Calculated properties

We ran r²SCAN on the (001) surface of Li2Pd4GeSi (P21/m) (remark: on (001), C next to Pd, O to Ge, Li and Pd) and found that its r2SCAN dissociative adsorption energy of CO2 (adjacent fragments) is 0.15 eV.

When triclinic Ni8CrNb15O48 (P1) is calculated with r2SCAN+U (remark: the magnetic order is undecided), the maximum atomic magnetic moment μ_max is 1.78 μB, the μ_0M_s is 0.04 T and the E(lowest non-FM order) − E(FM) is -11 meV per magnetic atom.

When rhombohedral NdAc3Fe2Ga2O12 (R32) is calculated with HSE, the formation energy from the elements is -2.73 eV atom⁻¹.

We ran band alignment in G0W0 (on r2SCAN's bands) on the (100) surface plane of orthorhombic CaPb2MgTe2O12 (Cmm2) and found that its ionization energy (G0W0) is 8.84 eV and its depth of the G0W0 conduction band minimum below the vacuum level at the most stable surface is 6.74 eV.

We ran the study of adsorption in BEEF-vdW (on RPBE's structures) on the (010) surface plane of monoclinic CsRuIr2As3 (C2/m) and found that its standard deviation σ_BEEF of the binding energy of adsorbed CO is 0.19 eV.

When cubic TlMn7O12 (Im-3) is calculated with r²SCAN, the calculated density is 6.41 g/cm3, the formation energy ΔEcp relative to the most competing phases is 71 meV/atom, the cohesive energy is 4.84 eV atom⁻¹ and the total density of states (TDOS) at EF is 0.17 per eV per atom.

When triclinic Sr5La3Ru4Ta4O24 (P1) is calculated with r²SCAN (remark: the magnetic order is undecided), the magnetic moment is 0.03 μB per atom.

When tetragonal MgBeS2 (I-42d) is calculated with r2SCAN+rVV10, the mean atomic volume is 18.0 Å^3/atom.

When trigonal KCdZn2(BO3)2F (P-31c) is calculated with r²SCAN, the magnetic moment is 0.00 μB per atom.

We ran an optimally tuned hybrid (PBE-based) on tetragonal HgZn2BeTe4 (I-42m) and found that its optimally tuned short-range exact-exchange fraction is 31.5 % and its quadratic spread of the Wannier function used to tune the functional is 4.15 Å².

We ran r²SCAN on La2HfRuO6 (P21/c) and found that its calculated density is 8.18 g/cm3, its formation energy ΔEcp relative to the most competing phases is 138 meV/atom and its cohesive energy is 6.86 eV atom⁻¹.

When the (110) surface plane of orthorhombic LaReBeB3 (Cmmm) is calculated with r²SCAN, the surface formation energy is 1.81 J/m2.

When monoclinic Na4YNbO6 (C2) is calculated with GGA-PBEsol, the formation energy from the elements is -2.46 eV atom⁻¹.

When triclinic In12Ga11Si2P23 (P1) is calculated with r2SCANh, the formation energy from the elements is -0.42 eV atom⁻¹.

We ran r²SCAN on Ta3Re3O (Fd-3m) and found that its formation energy from the elements is -0.59 eV atom⁻¹.

We ran r2SCAN+U on the (110) surface plane of monoclinic GeMoO4 (P2/c) and found that its IP is 6.87 eV.